{"compound": "α-cristobalite SiO2(101) with 4.9 single silanols per nm²", "system": "band of the O-H stretch of weakly hydrogen-bonded OH bonded to Si (the lower in wavenumber of 2 such; one mode per cell) at the reacting site before the step O-H* + Hf(NEt2)4 → O-Hf(NEt2)3* + HNEt2, 1.6 nm² cell", "method": "PBEsol", "remark": "not checked against measurements; rough, from few k-points", "infrared band strength per cell, summed over the two in-plane axes [km/mol]": 540}
{"compound": "bare GaAs(110) surface", "system": "Al atom (bonded to 3 C, and to As of the surface) of intact adsorbed AlMe3, adsorbate coverage of 0.74 per nm²", "method": "HSE06 ΔSCF on r²SCAN+rVV10 geometries", "remark": "its lab check passed, but had no case like this; its calibration, in a metal, may not carry over", "BE(Al 2p3/2) relative to E_vac of the surface prior to adsorption (single-line experimental calibration) [eV]": 78.13}